formula & space group & case & functional & remark & density of states within about 0.4 eV of the Fermi energy [states/eV per atom] \\
\hline
TaW3S8 & Pmm2 & neutral W vacancy (site 3 of 3), 24-atom cell & PBEsol & - & 0.527 \\
Mo3 Re1 S5 Se3 & No. 6 & P dopant on a Se site (site 2 of 3), substituted fraction x = 1/6 & GFN1-xTB (tight binding) & doubtful: it relaxed to a cell whose proportions differ from the given one's by over 8% & 0.214 \\
NbMo₃S₈ (niobium molybdenum sulfide) & No. 25 & neutral Nb-on-Mo antisite defect (site 2 of 3), calculated in a cell of 24 atoms & PBE & doubtful & 0.355 \\
TiMoSe₄ (titanium molybdenum selenide) & No. 187 & - & LDA & - & 0.324 \\
C2 Hf2 N1 Zr1 & No. 156 & Sn dopant on a Hf site (next to 6 C), biaxial ε∥ = +2.4% on (0001), 25% Sn & LAK & - & 0.210 \\
C1 Hf1 N1 Ta1 & No. 1 & Bi dopant on a Hf site (site 2 of 3), substituted fraction x = 1/6 & r²SCAN+SOC & - & 0.268 \\
TaNb₃N₄ (tantalum niobium nitride) & No. 5 & neutral Ta-on-Nb antisite defect (site 2 of 2), calculated in a cell of 32 atoms & PBEsol & - & 0.104 \\
Zr6P2O & C2/m & - & LDA & - & 0.611 \\
C1 Hf2 N1 & No. 166 & neutral C-on-N antisite defect, calculated in a cell of 28 atoms & r2SCAN & - & 0.208 \\
Ta5NbN6 & Pmm2 & - & r2SCAN & - & 0.049 \\
Pt4GeSi & C2/m & In substituting for Si, 1 in 4 & SCAN & - & 0.289 \\
Si2CGe & P-4m2 & neutral C vacancy, 32-atom cell & PBEsol & - & 0.289 \\